Calculated properties

When PdCaP (P6$_{3}$/mmc) is calculated with DFT (r2SCAN), the density of states within about 0.2 eV of the Fermi energy is 0.571 states/eV per atom.